First-principles data

Task: estimate the r2SCAN ΔSCF on r2SCAN+rVV10 geometries result for a surface Al atom (bonded to 6 Ru and 3 Al, and to 2 C and Co of the adsorbate; 0.2 Å below the adsorbate-free surface's top heavy atom) beside intact adsorbed CoCp(CO)2 on clean RuAl(110) surface (coverage 1.00 × 10¹⁴ cm⁻²) (remark: its lab check passed, but had no case like this).
Answer: core-level Al 2p3/2 binding-energy shift (relative to the substrate's own line) 0.68 eV, initial-state part of the Al 2p3/2 shift (relative to the substrate's own line) 0.70 eV and final-state (screening) part of the Al 2p3/2 shift (relative to the substrate's own line) -0.02 eV

Q: What does HSE06 ΔSCF on r2SCAN+rVV10 geometries give for an Al atom (in C4H10AlO; bonded to O and C, and to Si of the surface) of reacted AlMe2(OiPr) (split into C4H10AlO (on Si) and CH3 (on Si)) on bare Si(100) in the p(2×2) buckled-dimer reconstruction (coverage 0.85 × 10¹⁴ cm⁻²) (remark: not checked against measurements; other products may be lower)?
A: The core-level Al 2p3/2 binding-energy shift (relative to Al bonded to O and 2 C in gaseous AlMe2(OiPr)) is -0.13 eV.

Q: What does HSE06 ΔSCF on r2SCAN+rVV10 geometries give for an Al atom (in C2H6Al; bonded to 2 C, and to 2 O of the surface) of reacted AlMe3 (split into C2H6Al (on O) and CH3 (on Al)) on am-Al2O3 with a surface OH concentration of 7.2 per nm² (coverage 0.90 × 10¹⁴ cm⁻²) (remark: its lab check passed, but had no case like this; one small patch, and a learned potential made the glass; the surface is metastable, as it has a lower form; other products may be lower)?
A: The core-level Al 2p3/2 binding-energy shift (relative to the substrate's own line) is -0.84 eV.

Task: estimate the r2SCAN ΔSCF on r2SCAN+rVV10 geometries result for a surface Al atom (bonded to 6 Ni and 2 Al, and to Cl of the adsorbate; 0.2 Å above the adsorbate-free surface's top heavy atom; one of 4 alike) beside intact adsorbed WCl5 on bare NiAl(110) (coverage 1.08 per nm²) (remark: its lab check passed, but had no case like this; may include a change of magnetic state).
Answer: core-level Al 2p3/2 binding-energy shift (relative to the substrate's own line) 0.44 eV and final-state (screening) part of the Al 2p3/2 shift (relative to the substrate's own line) -0.10 eV

Task: estimate the PBEsol ΔSCF on r2SCAN+rVV10 geometries result for an Al atom (bonded to 3 Cl, and to N of the surface) of intact adsorbed AlCl3 on beta-Si3N4 (0001) (clean surface) (coverage 0.67 × 10¹⁴ cm⁻²) (remark: not checked against measurements; the surface is metastable, as it has a lower form; at best metastable, as a reacted form is lower).
Answer: core-level Al 2p3/2 binding-energy shift (relative to Al bonded to 3 Cl in gaseous AlCl3) -1.34 eV

Task: estimate the HSE06 ΔSCF on r2SCAN+rVV10 geometries result for an Al atom (bonded to 2 C and Cl, and to N of the surface) of intact adsorbed AlMe2Cl on clean AlN(10-10) surface (coverage 1.08 × 10¹⁴ cm⁻²) (remark: its lab check passed, but had no case like this; at best metastable, as a reacted form is lower).
Answer: core-level Al 2p3/2 binding-energy shift (relative to the substrate's own line) 2.11 eV

Task: estimate the RPBE ΔSCF on r2SCAN+rVV10 geometries result for an Al atom (bonded to 3 C, and to 2 Ni of the surface) of intact adsorbed AlMe3 on clean NiSi(010) surface (indexed in Pnma with b as the shortest axis) (coverage 0.89 × 10¹⁴ cm⁻²) (remark: not checked against measurements; the thin slab distorts; the surface is metastable, as it has a lower form; at best metastable, as a reacted form is lower).
Answer: core-level Al 2p3/2 binding-energy shift (relative to Al bonded to 3 C in gaseous AlMe3, after adding the adsorbate-free surface's work function) -1.83 eV

Q: What does HSE06 ΔSCF on r2SCAN+rVV10 geometries give for an Al atom (in C2H6Al; bonded to 2 C, and to 2 O of the surface) of reacted AlMe3 (split into C2H6Al (on O) and CH3 (on Si)) on am-SiO2 with a surface OH concentration of 4.1 per nm² (coverage 0.69 × 10¹⁴ cm⁻²) (remark: not checked against measurements; one small patch, and a learned potential made the glass; the surface is metastable, as it has a lower form; other products may be lower)?
A: The core-level Al 2p3/2 binding-energy shift (relative to Al bonded to 3 C in gaseous AlMe3) is -0.24 eV.

Q: What does RPBE ΔSCF on r2SCAN+rVV10 geometries give for an Al atom (in CH3Al; bonded to C, and to 3 Ir of the surface) of reacted AlHMe2 (split into CH3Al (on Ir), H (on Ir) and CH3 (on Ir)) on clean Ir(111) (coverage 0.98 × 10¹⁴ cm⁻²) (remark: not checked against measurements; other products may be lower)?
A: The core-level Al 2p3/2 binding-energy shift (relative to Al bonded to H and 2 C in gaseous AlHMe2, after adding the adsorbate-free surface's work function) is -1.99 eV.

Q: What does PBEsol ΔSCF on r2SCAN+rVV10 geometries give for an Al atom (bonded to 3 Cl, and to Ru of the surface) of intact adsorbed AlCl3 on H/Ru(0001) (1 ML, fcc hollow) (coverage 0.99 × 10¹⁴ cm⁻²) (remark: not checked against measurements)?
A: The core-level Al 2p3/2 binding-energy shift (relative to Al bonded to 3 Cl in gaseous AlCl3, after adding the adsorbate-free surface's work function) is -3.88 eV.